r2SCAN gives PdCa2P2 (space group No. 12) a plasma energy of 1.74 eV, an rms electron group velocity at E_F of 3.18 ×10⁵ m/s, an electrical resistivity times electron MFP of 64.9 ×10⁻¹⁶ Ω m², a minimum plasma frequency of 1.28 eV, a largest principal value of ω_p of 2.01 eV and a resistivity × MFP along the best axis of 54.5 ×10⁻¹⁶ Ω m².

r2SCAN gives Au3Pd8 (space group No. 12) a plasma energy of 4.55 eV, an rms electron group velocity at E_F of 3.24 ×10⁵ m/s, an electrical resistivity times electron MFP of 11.1 ×10⁻¹⁶ Ω m², a minimum plasma frequency of 4.31 eV, a largest principal value of ω_p of 4.69 eV and a resistivity × MFP along the best axis of 10.3 ×10⁻¹⁶ Ω m².